DFT results

Compound  Symmetry  Method  Remark  Result
Y₆Ir₂Ga  Immm  DFT-r2SCAN  -  average Bader charge of Y 1.22 e; average Bader charge of Ir -2.56 e; average Bader charge of Ga -2.22 e
Th3P4-type Nd₃S₄  -  DFT-r2SCAN  -  ħω_p 2.51 eV; rms band velocity at the Fermi level 2.78 ×10⁵ m/s; ρ·λ 22.8 ×10⁻¹⁶ Ω m²
SrIrIn₄  Pmma  DFT-r2SCAN  -  Sr 4d projected DOS at the Fermi level (states/eV per Sr atom) 0.20; Ir 5d projected DOS at the Fermi level (states/eV per Ir atom) 0.23; In 5s projected DOS at the Fermi level (states/eV per In atom) 0.028; In 5p projected DOS at the Fermi level (states/eV per In atom) 0.20
AlTc₃O₁₂  R3c  r2SCAN + spin-orbit coupling  -  spin-orbit-induced spin splitting in the valence band 1 meV; conduction-band spin splitting Δc 0.00 meV
K₃Ag₂Cl₇  I4/mmm  r2SCAN+rVV10  -  optical absorption per unit volume of a small spherical particle in water between 400 and 700 nm 12 μm²/μm³; optical absorption per unit volume of a small spherical particle in water between 700 and 1350 nm 39 μm²/μm³
CsSrVSe₄  P2₁/m  r2SCAN+rVV10  -  Vzz at the Cs nucleus 4.14 ×10²¹ V/m²; quadrupole asymmetry parameter for cesium 0.17; modulus of the cesium nuclear quadrupole coupling e²Qq/h 0.343 MHz; highest NQR transition frequency for Cs 0.073 MHz; Vzz at the Sr nucleus 4.05 ×10²¹ V/m²; quadrupole asymmetry parameter for strontium 0.72
Pu₂Ti₂O₅S₂  I4/mmm  DFT-r2SCAN  -  ħω_p 0.58 eV; rms band velocity at the Fermi level 1.79 ×10⁵ m/s; ρ·λ 290 ×10⁻¹⁶ Ω m²; ωp,min 0.07 eV; largest principal plasma frequency 0.71 eV; figure of merit ρλ along the optimal transport axis 195 ×10⁻¹⁶ Ω m²
Sr₃Cu₄Ag₂  C2/m  DFT-r2SCAN  -  unscreened plasma energy of the conduction electrons 4.93 eV; smallest principal value of unscreened ħω_p 4.02 eV; position of the lowest plasmon resonance 6.80 eV; quasi-static Q_LSPR (−ε1/ε2) at 633 nm 0.55; solar-weighted absorptance of an optically thick sample 38 %; T_vis of a 10 nm film 38 %
Pd₄Au₃In  I4/mmm  DFT-r2SCAN  -  bulk elastic modulus 160 GPa
C₃₈H₁₆Cl₈O₄S₄  P1̄  r2SCAN+rVV10  -  average Bader charge of C 0.08 e; average Bader charge of H 0.10 e; average Bader charge of O -1.16 e; average Bader charge of S 0.38 e; average Bader charge of Cl -0.18 e
Sr₂Pt₄Zn₃Ga  P4̄m2  DFT-r2SCAN  -  DOS at EF 0.38 per eV per atom
ScV₂Ga₄  I4/mmm  DFT-r2SCAN  metallic, and in good metals electrons carry most of the heat  electronic contribution to the thermal conductivity at room temperature (Wiedemann–Franz law) 26 W m-1 K-1; bulk modulus divided by modulus of rigidity 1.33; longitudinal acoustic velocity 5.84 km/s; shear wave velocity 3.58 km/s; average acoustic velocity 3.95 km/s; Debye temperature (ΘD) 470 K; amorphous limit of the lattice thermal conductivity 1.2 W m-1 K-1
YSc₂Al₂  P4/mbm  DFT-r2SCAN  -  ħω_p 2.75 eV; rms band velocity at the Fermi level 2.62 ×10⁵ m/s; ρ·λ 19.0 ×10⁻¹⁶ Ω m²; ωp,min 2.33 eV; largest principal plasma frequency 3.44 eV; figure of merit ρλ along the optimal transport axis 12.7 ×10⁻¹⁶ Ω m²
Ba₄AuIn  C2/c  DFT-r2SCAN  -  theoretical Eg 0.00 eV
Ba2HoCu3O6  P4/mmm  r2SCAN+U  -  occupation n_5p per Ba atom 5.9; VBM-referenced center of mass of the occupied Ba 5p partial DOS -11.43 eV; occupation n_5d per Ho atom 1.2; VBM-referenced center of mass of the occupied Ho 5d partial DOS -3.72 eV; occupation n_3d per Cu atom 9.4; VBM-referenced center of mass of the occupied Cu 3d partial DOS -3.48 eV
K4PbO4  P-1  DFT-r2SCAN  -  shear modulus 14.0 GPa; Young's modulus (Y) 37.0 GPa; Poisson's ratio 0.33; ρ_calc 3.79 g/cm³; bulk modulus 34.4 GPa; universal anisotropy index A^U 0.46
La3Ni2Si3  Cmcm  DFT-r2SCAN  -  unscreened plasma energy of the conduction electrons 2.78 eV; smallest principal value of unscreened ħω_p 2.21 eV; position of the lowest plasmon resonance 13.93 eV; solar-weighted absorptance of an optically thick sample 48 %; T_vis of a 10 nm film 25 %; spectral width of the hyperbolic regime 0.00 eV
RuIrGaSi  F4̄3m  DFT-r2SCAN  -  N(EF) including spin-orbit coupling 0.14 per eV per atom
Y2Cu2Ga  Immm  DFT-r2SCAN  -  reflectance at 450 nm 44 %; reflectance at 550 nm 62 %; reflectance at 633 nm 64 %; reflectance at 650 nm 65 %
Ba2HCl3  Ibam  r2SCAN+rVV10  -  Vzz at the Ba nucleus -5.60 ×10²¹ V/m²; quadrupole asymmetry parameter for barium 0.09; modulus of the barium nuclear quadrupole coupling e²Qq/h 31.9 MHz; highest NQR transition frequency for Ba 16.0 MHz; Vzz at the H nucleus 0.039 ×10²¹ V/m²; quadrupole asymmetry parameter for hydrogen 0.94
TeS₂  P3̄m1  r2SCAN+rVV10  -  Vzz at the Te nucleus 1.66 ×10²¹ V/m²; quadrupole asymmetry parameter for tellurium 0.00; Vzz at the S nucleus -0.23 ×10²¹ V/m²; quadrupole asymmetry parameter for sulfur 0.00; modulus of the sulfur nuclear quadrupole coupling e²Qq/h 0.379 MHz; highest NQR transition frequency for S 0.190 MHz
C₉H₁₈CoN₃OS₂  P1̄  r2SCAN+rVV10  -  occupation n_2p per C atom 2.9; VBM-referenced center of mass of the occupied C 2p partial DOS -6.44 eV; occupation n_2p per O atom 3.9; VBM-referenced center of mass of the occupied O 2p partial DOS -6.06 eV; occupation n_3p per S atom 4.5; VBM-referenced center of mass of the occupied S 3p partial DOS -2.32 eV
La₂Pt₆As  C2/m  DFT-r2SCAN  -  N(EF) including spin-orbit coupling 0.40 per eV per atom
Y₃Se₄  I4/mmm  r2SCAN+rVV10  -  lightness in the CIE L*a*b* color space 50; CIE 1976 a* coordinate -3; CIELAB b* -10; chroma C* 11